Simulation summary

Task: estimate the DFT (PBEsol) result for the band of the Al-O stretch of OH bonded to Al (mixed with the motion of the slab's own bonds; one mode per cell) at the reacting site before the step O-H* + SiMe3(NMe2) → O-SiMe3* + HNMe2 on a-Al2O3 (7.2 OH/nm²) (in-plane cell area of 1.1 nm²) (remark: not checked against measurements; one small patch, and a learned potential made the glass).
Answer: per-cell infrared absorption intensity for light polarized normal to the surface 29 km/mol

Task: estimate the DFT (PBEsol) result for the band of the O-H stretch of weakly hydrogen-bonded OH bonded to Si (3 modes per cell) at the reacting site after the step O-H* + HfCl4 → O-HfCl3* + HCl on a-SiO2 (4.1 OH/nm²) (in-plane cell area of 1.5 nm²) (remark: not checked against measurements; one small patch, and a learned potential made the glass; the product may have lower forms; rough, from few k-points).
Answer: IR intensity per cell summed over both in-plane directions 970 km/mol

Task: estimate the DFT (PBEsol) result for the band of the Si-H stretch of SiH bonded to three Si (3 modes per cell) at the reacting site before the step SiH2Cl* → SiH* + HCl(g) (at two bonded surface atoms (Si-SiH2Cl and Si-H)) on otherwise hydrogen-terminated Si(110) surface (in-plane cell area of 1.3 nm²) (remark: not checked against measurements; rough, from few k-points).
Answer: IR intensity per cell summed over both in-plane directions 270 km/mol

Q: What does rev-vdW-DF2 give for the band of the antisymmetric Si-N stretch of NH bonded to two Si (one mode per cell) at the reacting site after the step N-H* + SiH2I2 → N-SiH2I* + HI on β-Si3N4(0001) with 6.0 NH2 and 6.0 NH per nm² (1.5 nm² cell) (remark: not checked against measurements; the product may have lower forms)?
A: The per-cell infrared absorption intensity for light polarized normal to the surface is 96 km/mol.

Task: estimate the rev-vdW-DF2 result for the band of the rock of CH3 bonded to C (mixed with the rock of CH2 bonded to C and N; the 3rd highest in wavenumber of 4 such; one mode per cell) at the reacting site after the step Ge-H* + Hf(NEtMe)4 → Ge-Hf(NEtMe)3* + HNEtMe on H-terminated Ge(100)-(2×1) (one H per dimer atom) (in-plane cell area of 1.3 nm²) (remark: not checked against measurements; the product may have lower forms).
Answer: per-cell infrared absorption intensity for light polarized normal to the surface 0.5 km/mol

Q: What does rev-vdW-DF2 give for the band of the bend of OH bonded to two Hf (the higher in wavenumber of 2 such; 2 modes per cell) at the reacting site before the step O-H* + WF6 → O-WF5* + HF on HfO2(-111) (monoclinic, hydroxylated, terminal OH 2.3/nm², bridging OH 2.3/nm²) (in-plane cell area of 1.3 nm²) (remark: not checked against measurements)?
A: The per-cell infrared absorption intensity for light polarized normal to the surface is 1.4 km/mol.

Q: What does DFT (PBEsol) give for the band of the S-H stretch of SH2 bonded to Zn (the 3rd highest in wavenumber of 6 such; one mode per cell) on H2S/zb-ZnS(110) (one molecule per top-layer Zn, 1/3 dissociated into SH and H) (in-plane cell area of 1.2 nm²) (remark: not checked against measurements; rough, from few k-points)?
A: The IR intensity per cell summed over both in-plane directions is 2400 km/mol.

Task: estimate the r2SCAN+rVV10 result for the band of the bend of OH bonded to Hf and Zr (the highest in wavenumber of 3 such; one mode per cell) at the reacting site after the step O-H* + HfCl4 → O-HfCl3* + HCl on hydroxylated m-ZrO2(-111) with 4.5 bridging OH/nm² (in-plane cell area of 1.3 nm²) (remark: not checked against measurements; the product may have lower forms).
Answer: per-cell infrared absorption intensity for light polarized normal to the surface 55 km/mol